- rhombohedral Na3Ir2O6 (sodium iridium oxide) [R-3, #148]: r²SCAN electron mass m* in the basal (ab) plane 6.6 m_e, electron m* (∥ c) 2.2 m_e
- monoclinic Cs2Np2ZrSe6 (cesium neptunium zirconium selenide) [C2/m, #12]: r²SCAN+rVV10 effective electron mass in the b direction 0.21 m_e, electron effective mass m* parallel to the reciprocal axis a* 0.72 m_e, electron m* (∥ c) 1.6 m_e
- tetragonal GaCrNbO6 (gallium chromium niobium oxide) [P42nm, #102]: r²SCAN+U electron mass m* in the basal (ab) plane 6.2 m_e, electron m* (∥ c) 7.6 m_e
- triclinic C8H16CdCl4N6 [P-1, #2]: r²SCAN+rVV10 effective mass mn* for electrons 3° away from the a axis 16 m_e